ThZrI8 (I-4) was studied in r2SCAN+rVV10, where its volume equals 37.2 Å³ per atom. Within r2SCAN meta-GGA, AuCdF7 (P-1) is found to have a density of 6.31 g/cm³, an energy above competing phases of 14 meV/atom and a cohesive energy of 2.69 eV/atom. Within r2SCAN+rVV10, VTl3S4 (I-43m) is found to have a net moment of 0.00 μB per atom. Within r2SCAN meta-GGA, In2Ag7Gd3 (I4/mmm) is found to have a bulk modulus of 82 GPa. LiGdCl4 (I41/a) was studied in r2SCAN meta-GGA, where its density equals 3.68 g/cm³, its energy above competing phases equals 1 meV/atom and its cohesive energy equals 4.22 eV/atom. NaClO4He4 (P-42m) was studied in PBE0, where its net moment equals 0.00 μB per atom. BeScP (I41md) was studied in r2SCAN meta-GGA, where its shear modulus equals 103 GPa and its Young's modulus equals 242 GPa. stannite CdCu2SiTe4 (element: Cu) was studied in PBEsol, harmonic, where its root-mean-square displacement of Cu along one axis at 298 K by PBEsol equals 0.133 Å. GeTcO4 (Cmcm) was studied in r2SCAN meta-GGA, where its density equals 5.48 g/cm³, its energy above competing phases equals 175 meV/atom and its cohesive energy equals 5.15 eV/atom. Within r2SCAN meta-GGA, RbLiMnO2 (C2/m) is found to have an energy of formation of -1.73 eV per atom. Within r2SCAN+U, MoCr2O6 (P21212) is found to have an energy of formation of -2.12 eV per atom. Within r2SCAN meta-GGA, CoTa2 (Fd-3m) (remark: the magnetic order is undecided) is found to have a largest atomic moment of 1.31 μB, a magnetisation of 0.42 T and a size of the spin polarisation at Fermi level of 2 %. K2AuI4 (P4/mmm) was studied in r2SCAN+rVV10, where its density equals 4.55 g/cm³ and its cohesive energy equals 2.59 eV/atom. HoCsF4 (P4/mmm) was studied in r2SCAN+rVV10, where its density equals 4.84 g/cm³ and its energy above competing phases equals 94 meV/atom. Within HSE06 hybrid DFT, Au2KRbTe2 (Pmma) is found to have a calculated least direct gap of 1.39 eV. Li3N (P6/mmm) was studied in r2SCAN meta-GGA, where its energy of formation equals -0.45 eV per atom. Experiment gives Li3N (P6/mmm) a formation enthalpy of -164.6 kJ/mol (298 K). Within DFT (PBE), Cr5Si3B (P63/mcm) (no spin) is found to have an energy of formation of -0.33 eV per atom. Within r2SCAN meta-GGA, Tc2LaKO6 (Pmma) is found to have a largest atomic moment of 1.50 μB and a lead of parallel spins over the best other order of -351 meV per magnetic atom. Within r2SCAN meta-GGA, In3HgSr (I4mm) is found to have a density of 7.53 g/cm³, an energy above competing phases of -17 meV/atom, a cohesive energy of 2.32 eV/atom and a states at Fermi level of 0.23 per eV per atom. SrYb2F6 (P-6) was studied in r2SCAN+rVV10, where its density equals 7.73 g/cm³, its energy above competing phases equals 15 meV/atom and its cohesive energy equals 5.43 eV/atom. Within r2SCAN+rVV10, ReHg3O6 (P-1) is found to have an energy of formation of -1.02 eV per atom. Within DFT (PBE), K2S2O7 (P1) is found to have a calculated least direct gap of 5.10 eV. Within HSEsol, AgCsCl3 (I4/mmm) (no spin) is found to have a calculated least direct gap of 0.36 eV and a density of 4.16 g/cm³. EuTaO2N (P4/mmm) was studied in r2SCAN meta-GGA, where its net moment equals 0.00 μB per atom.